compound; system; functional; remark; result
*(CH3)3CNH2 → *CH3C(CH2)(CH3)NH2 + *H on PF3*-precovered Ru(0001), 2.9 PF3* nm⁻²; in-plane cell area 1.02 nm²; harmonic transition-state theory on RPBE//rev-vdW-DF2; may be too fast, as any rise to the separated fragments isn't counted; "log10 of the rate constant of the forward reaction in s⁻¹ at 200 °C 2.1; log10 of the rate constant of the forward reaction in s⁻¹ at 300 °C 3.8; log10 of the rate constant of the forward reaction in s⁻¹ at 400 °C 5.1"
reaction Rh(cod)(Cp)* + O* → Rh(cyclo[CCHCHCHCH])(cod)* + OH* on Rh(211) precovered with 7.9 O per nm²; 1.78 nm² cell, cod: 1,5-cyclooctadiene; harmonic transition-state theory on optB88-vdW//rev-vdW-DF2; "the same calculation in rev-vdW-DF2 missed its lab check on clean surfaces' barriers; the surface itself rearranges; the layer rearranges into a higher form than its reference, and a lower one may exist; an adsorbate's ring lies on the surface, and has nearly left its metal; may be too fast, as any rise to the separated fragments isn't counted"; "common logarithm of the rate constant of the forward reaction in s⁻¹ per site, at 200 °C and unit coverages 4.6; common logarithm of the rate constant of the forward reaction in s⁻¹ per site, at 300 °C and unit coverages 6.1; common logarithm of the rate constant of the forward reaction in s⁻¹ per site, at 400 °C and unit coverages 7.2"
CH3OH(a) → CH3(a) + OH(a) on Mo(110) precovered with 1.8 × 10¹⁴ CH2CHCHCH2/cm²; in-plane cell area 1.12 nm²; harmonic transition-state theory on optB88-vdW//rev-vdW-DF2; "the same calculation in rev-vdW-DF2 missed its lab check on clean surfaces' barriers; the layer has a lower arrangement that the search missed"; "log10 of the rate constant of the forward reaction in s⁻¹ at 200 °C 5.0; log10 of the rate constant of the forward reaction in s⁻¹ at 300 °C 6.6; log10 of the rate constant of the forward reaction in s⁻¹ at 400 °C 7.7; log10 of the reverse rate coefficient in s⁻¹ per surface site at 300 °C, for unit coverages of the reacting species -10.1"
cyclo[C(CH2)CHCHCHCH](ads) → cyclo[C(CH)CHCHCHCH](ads) + H(ads) on Si-terminated HfSi(210) (axis convention b < c < a); -; harmonic transition-state theory on optB88-vdW//rev-vdW-DF2; the same calculation in rev-vdW-DF2 missed its lab check on barriers; "log10 of the rate constant of the forward reaction in s⁻¹ at 200 °C 1.6; log10 of the rate constant of the forward reaction in s⁻¹ at 300 °C 3.6; log10 of the rate constant of the forward reaction in s⁻¹ at 400 °C 5.0; log10 of the reverse rate coefficient in s⁻¹ per surface site at 300 °C, for unit coverages of the reacting species 6.7; log10 of the probability of reaction per surface impingement from the gas at 300 °C 0.0"
elementary step CH3CCH* → CH3CC* + H* on NiAl(110) (Al/Ni termination, Al(CH3) precoverage 5.3 nm⁻²); in-plane cell area 0.94 nm²; harmonic transition-state theory on rev-vdW-DF2; "this method missed its lab check on clean surfaces' barriers; the layer rearranges into a higher form than its reference, and a lower one may exist"; "log10 of the rate constant of the forward reaction in s⁻¹ at 200 °C -2.4; log10 of the rate constant of the forward reaction in s⁻¹ at 300 °C 0.6; log10 of the rate constant of the forward reaction in s⁻¹ at 400 °C 2.7; log10 of the reverse rate coefficient in s⁻¹ per surface site at 300 °C, for unit coverages of the reacting species 2.3"
acac-release step SiHOC(CH3)(CHC(CH3)(O))* ⟶ acac* + SiH* at the Ir(100) surface; acac: acetylacetonate; harmonic transition-state theory on RPBE//rev-vdW-DF2; -; "log10 of the rate constant of the forward reaction in s⁻¹ at 200 °C 10.3; log10 of the rate constant of the forward reaction in s⁻¹ at 300 °C 10.8; log10 of the rate constant of the forward reaction in s⁻¹ at 400 °C 11.1; log10 of the reverse rate coefficient in s⁻¹ per surface site at 300 °C, for unit coverages of the reacting species 5.1"
reaction Ru(Me-amd)2* → Ru(Me-amd)* + Me-amd* on Al/Ru-terminated RuAl(110); Me-amd: N,N'-dimethylacetamidinate; harmonic transition-state theory on r²SCAN+rVV10//rev-vdW-DF2; "the same calculation in rev-vdW-DF2 missed its lab check on barriers; the barrier may be far too high, as the path may not begin at the reactant's lowest pose; the slab's lower magnetic state isn't used"; "log10 of the rate constant of the forward reaction in s⁻¹ at 200 °C -6.6; log10 of the rate constant of the forward reaction in s⁻¹ at 300 °C -3.0; log10 of the rate constant of the forward reaction in s⁻¹ at 400 °C -0.5; log10 of the reverse rate coefficient in s⁻¹ per surface site at 300 °C, for unit coverages of the reacting species -1.5"
reaction CH2NH2* → CH2* + NH2* on Al/Cu-terminated θ-CuAl2(101); -; harmonic transition-state theory on optB88-vdW//rev-vdW-DF2; the same calculation in rev-vdW-DF2 missed its lab check on barriers; "log10 of the rate constant of the forward reaction in s⁻¹ at 200 °C 1.2; log10 of the rate constant of the forward reaction in s⁻¹ at 300 °C 3.5; log10 of the rate constant of the forward reaction in s⁻¹ at 400 °C 5.1; log10 of the reverse rate coefficient in s⁻¹ per surface site at 300 °C, for unit coverages of the reacting species -1.4"